PBEsol + defect scattering theory predicts that substitutional B (B_Rh) in the off-centre configuration in RhSi [Pnma] (remark: not checked against measurements; only the initial slope, as a whole at.% may add far less) has a residual resistivity in the dilute limit (averaged over directions) of 163 μΩ cm per at.%.
PBEsol predicts that wz-GaN:Be,Ti with 8.33% Be and 8.33% Ti as percentages of all cation sites (cell and ions relaxed to zero stress, single Ga40Be4Ti4N48 SQS cell) (remark: not checked against measurements) has a longitudinal sound speed along c at open circuit of 7.87 km/s.
RPBE//rev-vdW-DF2 gives atomic F adsorbed on Al-terminated RuAl(100) precovered with 11.2 F per nm² (supercell area of 1.07 nm²) (remark: the same calculation in rev-vdW-DF2 missed its lab check on clean surfaces; the surface itself rearranges; the layer rearranges into a higher form than its reference, and a lower one may exist) an adsorption energy (negative if bound) of -4.40 eV and a change in adsorption energy from the clean surface (positive if weaker) of 1.16 eV.
r2SCAN predicts that a Rh_Si center in 4H-SiC (Si(h) site, total magnetization 1 μ_B (q = 0) and 2 μ_B (q = -1)) (remark: such values missed their lab check) has an emission width at 0 K (electron capture at charge 0) of 0.35 eV and an emission width at 0 K (hole capture at charge -1) of 0.35 eV.
ωB97M-V/SMD//B3LYP-D4 with no outer waters predicts that the aqueous equilibrium [Co(H2PO4)(H2O)5]⁺ + H2PO4⁻ ⇌ [Co(H2PO4)2(H2O)4] + H2O (ligand, in any protonation state: phosphate) (remark: this method missed its lab check; the method's mean absolute error on like measurements is 8.1 log units) has a log10 of the binding constant at 25 °C of 7.4 and a standard Gibbs energy of reaction at 25 °C of -42.5 kJ/mol.
DD-RSH-CAM gives a N_i center in corundum-type Ga2O3 (remark: a lower state may be missing; a charge may not be stable; a further charge may be stable; this method missed its lab check) a lowest stable charge of -3 e.
PBEsol ΔSCF on r2SCAN+rVV10 geometries gives a Si atom (bonded to 4 O) of intact adsorbed Si(OEt)4 on uncovered (111) face of rhodium (θ = 1.01 nm⁻²) (remark: its lab check passed, but had no case like this; the hole is probably overscreened in this small cell) a core-level Si 2p3/2 binding energy (from the Fermi level, calibrated to one measured line) of 102.91 eV.
r2SCAN predicts that near-interfacial V_O defect containing 2 added H atoms, a-HfO2 on a-In2O3 (at a depth of 2.4 Å in amorphous In2O3 from interface 1) (remark: one site in one model; a lower structure may be missing; not checked against measurements) has a binding energy (positive if bound) relative to 2 free H atoms (charge +2 before and after) of 5.20 eV.